Computed values

vitreous Si₄O₅N₂, reaction Si-O + H2 → Si-H + H-O of one molecule with one Si-O bond, scission of a representative 1.65 Å bond, with 2 O and 2 N around the attacked silicon and 2 Si subtending 139° at the leaving oxygen
functional: PBE0-D3(BJ) on r2SCAN+rVV10 geometries
remark: the same calculation in r2SCAN+rVV10 missed its lab check on reaction energies; a learned potential made the glass
reaction energy relative to the gas-phase molecule and the pristine glass (negative = exothermic): 1.88 eV

elementary step CHCHCHCHC* → CHCCHCHC* + H* on the Al/Cu-terminated η2-CuAl(001) surface, with cell axes ordered b < c < a
functional: optB88-vdW//rev-vdW-DF2
remark: not checked against measurements
ΔE of reaction with adsorbates at infinite separation: 0.26 eV

otherwise clean InN(101̄0) surface, reaction In(CH3)2* → InCH3* + CH3* (decomposition of an adsorbed fragment; the group's CH3 moves to a surface In atom that is three or more bonds from its site, and its In atom bonds to a surface N atom that is two bonds from its site) at two bonded surface atoms (In-H and N-In(CH3)2), lateral cell area of 1.61 nm²
functional: HSE06-D3(BJ)//r2SCAN+rVV10
remark: not checked against measurements; the initial surface has a lower form; the surface rearranged as it relaxed
reaction energy: -0.21 eV
reaction energy for forming the product at the most favorable site found: -1.06 eV

decomposition of surface-bound HCOOH to surface-bound CHOH and O on Mo(110) with 1.7 coadsorbed C₆H₆ per nm², lateral cell area: 1.75 nm²
functional: optB88-vdW//rev-vdW-DF2
remark: not checked against measurements
ΔE of reaction with adsorbates at infinite separation: -1.02 eV

reaction HfH(cyclo[CCHCHCHCH])Cp(NH)* → HfH(cyclo[CCHCHCHCH])(Cp)* + NH* on Hf/N-terminated HfN(100)
functional: r2SCAN+rVV10//rev-vdW-DF2
remark: this method puts whole depositions too far uphill
ΔE of reaction with adsorbates at infinite separation: 1.52 eV

hydrogen loss from adsorbed HCHO (HCHO* → HCO* + H*) on the Si/Ti-terminated C54-TiSi₂(131) slab with bulk axes a < b < c
functional: rev-vdW-DF2
remark: not checked against measurements
ΔE of reaction with adsorbates at infinite separation: 0.12 eV

fluorinated α-Al₂O₃(0001) with 15.3×10¹⁴ F/cm², ligand transfer F* + SiCl(CH3)3 → Cl* + SiF(CH3)3, which hands Cl to a top Al atom (originally bonded to 3 O and 3 F), A = 1.37 nm² per surface cell
functional: r2SCAN+rVV10
remark: not checked against measurements; a surface atom is also pulled from its site; the product has a lower form
net reaction energy including product desorption, relative to the separated reactants: 2.47 eV
desorption energy (E_des) of the gas-phase product: 0.97 eV

bare Ta(110), reaction WCl4* → WCl3* + Cl* (further dissociation; following WCl5 → WCl4* + Cl*; the grafted W is bonded to four Ta of the surface), 1.23 nm² cell
functional: RPBE//r2SCAN+rVV10
remark: not checked against measurements; the starting surface has a lower form
reaction energy for forming the product at the most favorable site found: -0.63 eV

the reaction AlF2* → AlF* + F* on Al-terminated D023-ZrAl3(110)
functional: rev-vdW-DF2
remark: this method puts whole depositions too far uphill
ΔE of reaction with adsorbates at infinite separation: 0.34 eV

CHC* → C2* + H*, Al/Cu-terminated θ-CuAl₂(101)
functional: rev-vdW-DF2
remark: not checked against measurements; the surface itself rearranges
ΔE of reaction with adsorbates at infinite separation: 0.51 eV

*CHCHCHCHCHCH → *CHCHCHCCHCH + *H over Rh(100)
functional: r2SCAN+rVV10//rev-vdW-DF2
remark: not checked against measurements
ΔE of reaction with adsorbates at infinite separation: -0.12 eV

hydroxylated wurtzite ZnO(0001), with 5.6 bridging OH per nm², reaction OH* + H2S → SH* + H2O (surface group's replacement), 1.08 nm² cell
functional: r2SCAN+rVV10
remark: not checked against measurements; other bonds change too; the polar slab has an unscreened field; the product isn't quite the equation's
overall reaction energy, from separated reactants to separated products: -0.80 eV
E_des of the gaseous product: 0.99 eV